DFT results

We ran r2SCAN+rVV10 on tricarbonyl(1,3-cyclohexadiene)ruthenium adsorbed on α-cristobalite SiO2(101) with 2.4 OSiMe3 and 2.4 OH per nm² (undissociated, 0.61 molecules/nm²) (remark: distant slab atoms move, so it may depend on the cell's size; one of several forms of this termination) and found that its deformation energy of the surface is 0.03 eV, its deformation energy of the adsorbate is 0.01 eV, its interaction energy of the deformed adsorbate and surface is -0.60 eV and its nonlocal dispersion term of the adsorption energy is -0.44 eV. When SiH2I2 adsorbed on the fluorinated m-ZrO2(-111) surface with a surface F density of 18.0 nm⁻² (undissociated, 0.75 molecules/nm²) is calculated with r2SCAN+rVV10 (remark: the surface is metastable, as it has a lower form), the deformation energy of the surface is 0.03 eV, the deformation energy of the adsorbate is 0.01 eV, the interaction energy of the deformed adsorbate and surface is -0.57 eV, the nonlocal dispersion term of the adsorption energy is -0.37 eV, the zero-point energy change on adsorption is 0.01 eV and the highest harmonic wavenumber of the adsorbate is 2278 cm-1. When Ti(OiPr)4 adsorbed on bare monoclinic HfO2(-111) (undissociated, 0.57 molecules/nm²) is calculated with r2SCAN+rVV10, the deformation energy of the surface is 0.61 eV, the deformation energy of the adsorbate is 1.19 eV, the interaction energy of the deformed adsorbate and surface is -5.74 eV and the nonlocal dispersion term of the adsorption energy is -1.19 eV. When OH adsorbed at the a-Si3N4 surface with 4.3 nm⁻² NH2 and 4.3 nm⁻² NH (undissociated, 0.86 molecules/nm²) is calculated with r2SCAN+rVV10 (remark: one small patch, and a learned potential made the glass; the surface is metastable, as it has a lower form; a bond of the surface opens), the deformation energy of the surface is 3.65 eV, the deformation energy of the adsorbate is 0.00 eV, the interaction energy of the deformed adsorbate and surface is -6.56 eV, the nonlocal dispersion term of the adsorption energy is -0.12 eV, the zero-point energy change on adsorption is 0.16 eV and the highest harmonic wavenumber of the adsorbate is 3656 cm-1.